Computed values

Compound & Symmetry & Functional & Bulk modulus B [GPa] \\
\hline
SrLa$_3$Mg$_4$ & P4/mmm, No. 123 & PBEsol & 32 \\